Calculated properties

r²SCAN run on Al at the Σ7 (111) twist grain boundary in fcc Cu, substitutional solute on the Cu site, 2.58 atoms nm⁻² (remark: the solute changed the boundary's structure) finished: shortest Al-Cu distance = 2.50 Å, Bader charge of the Al solute = 1.70 e, expansion normal to the boundary, relative to the clean one = 0.03 Å